Simulation summary

## cubic ScZrNi2 in Fm-3m, neutral zirconium on the nickel site, 32-atom cell
mBEEF results
density of states within about 0.4 eV of the Fermi level: 0.913 states/eV per atom

## monoclinic BeZn3SeTe3 in Cm
r²SCAN+rVV10 results
remark: doubtful: it includes the strain energy of another functional's geometry
formation energy: -0.6 eV per atom